{"compound": "Co3AsTe4", "space_group": "I-42m", "method": "r2SCAN meta-GGA", "remark": "doubtful: the run may have ended in a false, metastable or unconverged electronic or spin state; without LO-TO splitting", "highest Γ-point phonon frequency [1/cm]": 209}
{"compound": "CsRbCaF4", "space_group": "I4mm", "method": "DFT (PBEsol)", "remark": "without LO-TO splitting", "highest Γ-point phonon frequency [1/cm]": 400}
{"compound": "rutile SnO2", "space_group": "P42/mnm", "system": "+1.5% biaxial strain in the (100) plane, other dimensions held", "method": "rigid-ion Morse (force field)", "remark": "without LO-TO splitting", "highest Γ-point phonon frequency [1/cm]": 821, "expt.": "unstrained SnO2 (rutile, P42/mnm): highest zone-centre phonon = 776 cm⁻¹ (B2g Raman)"}
{"compound": "CuAuIn4", "space_group": "P4/mmm", "method": "r2SCAN meta-GGA", "remark": "without LO-TO splitting", "highest Γ-point phonon frequency [1/cm]": 162}
{"compound": "InAl5N6", "space_group": "P31m", "method": "r2SCAN meta-GGA", "remark": "without LO-TO splitting", "highest Γ-point phonon frequency [1/cm]": 781}
{"compound": "ZrSn2S6", "space_group": "R-3", "method": "DFT-LDA", "remark": "without LO-TO splitting", "highest Γ-point phonon frequency [1/cm]": 329}
{"compound": "SnZnSe2", "space_group": "R3m", "system": "external pressure of 2 GPa", "method": "PET-OMat-S+D3(BJ) (machine-learned potential)", "remark": "without LO-TO splitting", "highest Γ-point phonon frequency [1/cm]": 244}
{"compound": "Mg2CoZn2Hg", "space_group": "C2/m", "system": "in the unit cell of Mg2CoZn2Cu", "method": "HSE06 hybrid DFT", "remark": "without LO-TO splitting", "highest Γ-point phonon frequency [1/cm]": 350}
{"compound": "Cd6ZnS7", "space_group": "R3m", "method": "Stillinger-Weber (force field)", "remark": "without LO-TO splitting", "highest Γ-point phonon frequency [1/cm]": 441}
{"compound": "SrInGaSnO6", "space_group": "R3", "system": "on the lattice of SrAlInSnO6", "method": "r2SCAN+D3(BJ)-ATM", "remark": "without LO-TO splitting", "highest Γ-point phonon frequency [1/cm]": 708}
{"compound": "In2Ga2Al3As7", "space_group": "R3m", "method": "PET-OMat-S (machine-learned potential)", "remark": "without LO-TO splitting", "highest Γ-point phonon frequency [1/cm]": 361}
{"compound": "CuInZrSe3", "space_group": "P21/m", "method": "DFT (PBEsol)", "remark": "without LO-TO splitting", "highest Γ-point phonon frequency [1/cm]": 241}
{"compound": "LaNi3Si", "space_group": "P4mm", "method": "DFT (PBEsol)", "remark": "without LO-TO splitting", "highest Γ-point phonon frequency [1/cm]": 375}
{"compound": "α-TiCr2", "system": "uniaxial strain ∥ [111]: +1%", "method": "HSE06 hybrid DFT", "remark": "without LO-TO splitting", "highest Γ-point phonon frequency [1/cm]": 405}
{"compound": "MgVO3", "space_group": "Cmcm", "system": "uniaxial ε_[001] = -3%, ε_⊥ = 0", "method": "PET-OMat-S+D3(BJ) (machine-learned potential)", "remark": "without LO-TO splitting", "highest Γ-point phonon frequency [1/cm]": 986}
{"compound": "InScB2Sb4", "space_group": "I-42m", "method": "MACE-MPA-0 (machine-learned potential)", "remark": "doubtful: it relaxed to a cell whose proportions differ from the given one's by over 8%; without LO-TO splitting", "highest Γ-point phonon frequency [1/cm]": 437}